We ran r2SCAN on La2YGa3O9 (P3c1) and found that its V/N is 11.5 A^3/atom. We ran r2SCAN on Sc2CoBe3 (R-3m) and found that its maximum magnetic moment on an individual atom is 1.20 μ_B, its magnetisation μ0M is 0.12 T, its magnitude of the spin polarization at the Fermi level is 3 % and its energy advantage of parallel spin alignment over the best alternative arrangement is 65 meV per magnetic atom. When S1 Sb2 Sc3 (P-3m1, no. 164) is calculated with r²SCAN+rVV10, the V/N is 22.4 A^3/atom. When marcasite-type ruthenium ditelluride (temperature: 300, bands: hse06, carriers: electrons, doping: 19) is calculated with r²SCAN's bands fitted to HSE06's (with spin-orbit coupling), the energy gap Eg of the band structure used, at the HSE06+SOC level is 0.97 eV. When a (001) slab of Te4 Tl2 Zn3 (Ibam, no. 72) is calculated with r²SCAN+rVV10 (remark: may be polar), the surface energy σ is 0.56 J/m^2. We ran r2SCAN on a (3-21) slab of Al5 As2 Ga2 In3 Sb8 (P1, no. 1) and found that its surface energy σ is 0.59 J/m^2. When MgSi2P2Cl2 (R-3m) is calculated with r²SCAN+rVV10, from the elastic constants, the polycrystalline P-wave velocity VP is 5.14 km s⁻¹, the S-wave velocity VS of the polycrystalline aggregate is 3.04 km s⁻¹ and the elastic Debye temperature is 300 K. When Ti4Si2N7 (P-3m1) is calculated with r2SCAN, the minimum plasma frequency over polarization directions is 0.15 eV, the plasma frequency anisotropy ωp,mid/ωp,max along the principal axes is 1, the solar-weighted absorptance of a planar surface is 45 %, the light transmittance τv of a layer of thickness 200 nm under daylight illumination is 8 %, the −ε1/ε2 at 555 nm is 0.00 and the optical reflectivity at a wavelength of 555 nm is 7 %. We ran r²SCAN+D4 on Bi3 Po2 Te2 (R-3m, no. 166) and found that its ΔHf is -0.16 eV atom⁻¹. When Ge1 Si2 (R-3m, no. 166) is calculated with r2SCAN, the net magnetic moment μ is 0.00 μ_B/atom. We ran r²SCAN, from the optical spectrum on Ca4ScN3 (R-3m) and found that its Drude plasma energy ħω_p is 2.67 eV. We ran r2SCAN on Na3 O1 S3 V1 (Cmc2_1, no. 36) (temperature: 300) and found that its lattice contribution to the thermal conductivity at 300 K, maximized over direction (Boltzmann equation, r2SCAN functional) is 1.62 W/mK, its isotopically pure average lattice thermal conductivity at 300 K (r2SCAN, BTE) is 1.41 W/mK, its 4-phonon to total scattering rate ratio for heat-carrying modes (phonon BTE, r2SCAN, 300 K) is 19.8 %, its MFP below which phonons contribute 50% of κ_lat at 300 K (r²SCAN, BTE) is 13.8 nm, its κL along a at 300 K (BTE, r2SCAN) is 1.34 W/mK and its phonon thermal conductivity along b at 300 K from r²SCAN Boltzmann transport calculations is 1.23 W/mK. When Ti2Rh6B (Fm-3m) is calculated with r2SCAN, the V/N is 13.4 A^3/atom. When Te4 Y3 (R-3m, no. 166) is calculated with r2SCAN, the signed spin polarisation of the current (majority +, minority −) is 0.00 %, the minimum plasma energy ħω_p over all directions is 0.79 eV, the free-carrier plasma frequency along the direction where it is highest is 3.03 eV, the ρ × λ is 43.6 10⁻¹⁶ Ω m², the resistivity × electron MFP, best axis is 30.1 10⁻¹⁶ Ω m² and the ρλ figure of merit along the least favorable axis is 434.8 10⁻¹⁶ Ω m². When Bi1 Mn1 O5 Pt1 (Pbam, no. 55) (temperature: 300, mass of: Pt, mass: 47.9) is calculated with Boltzmann equation in r²SCAN, with Pt's mass set to 47.9, the mean fractional linewidth ⟨Γ/ω⟩ at T = 300 K from the phonon BTE (r2SCAN, one element assigned a different mass) is 2.03 %, the coherence fraction κC/(κP + κC) at 300 K from r2SCAN BTE calculations with one element's mass modified is 13.32 %, the four-phonon scattering fraction for heat-carrying modes at 300 K from the Boltzmann transport equation with r2SCAN and an altered atomic mass for one element is 11.7 % and the phonon mean free path at 50% cumulative lattice thermal conductivity at 300 K (BTE, r2SCAN, one element's mass changed) is 14.4 nm. We ran r2SCAN on Pb2Ti3SnW3O18 (P-1) and found that its modulus of elasticity in shear is 58 GPa and its Young's modulus is 149 GPa. We ran HSE06 on Mg6ZrS8 (Cmmm) and found that its highest Γ-point phonon frequency without LO–TO splitting (HSE06) is 364 cm-1, its maximum IR mode intensity calculated with HSE06 is 2606 km/mol per formula unit, its volume-normalized sum of all IR mode intensities calculated with HSE06 is 34.12 km/mol per Å³, its fraction of the total IR intensity in the strongest line (HSE06) is 27 % and its HSE06 frequency of the most intense IR mode is 240 cm-1. When Ge1 S1 Se1 (P2_1/c, no. 14) (gap: HSE06, wavelength: 193, period: 100, width: 30, height: 150) is calculated with Meep, on r²SCAN with the gap of HSE06, the polarization extinction ratio (PER) of the wire grid at 193 nm is 33.9 dB and the pass-axis transmittance of the wire grid at 193 nm is 25 %. When ScCm7Mo6O30 (P1) is calculated with r²SCAN+U, the ΔHf is -2.79 eV atom⁻¹. We ran r²SCAN+D4 on Cd2 Li4 P2 Se1 (P-3m1, no. 164) and found that its net magnetic moment μ is 0.00 μ_B/atom. When (PH4)Br·3HF (R3) is calculated with r²SCAN+rVV10, the net magnetic moment μ is 0.00 μ_B/atom. We ran r²SCANh on Ge3 Se1 Te2 (P3m1, no. 156) and found that its computed smallest direct gap is 1.22 eV, its density is 5.71 g/cc and its energy above the convex hull of competing phases is 72 meV per atom. We ran r2SCAN on AgCd3 (Pm-3m) and found that its density is 9.31 g/cc, its energy above the convex hull of competing phases is 37 meV per atom, its E_coh is 1.53 eV atom⁻¹ and its DOS at EF is 0.31 per eV per atom. When Os4 Sc1 Zr3 (Im-3m, no. 229) is calculated with PBEsol, the ΔHf is -0.52 eV atom⁻¹.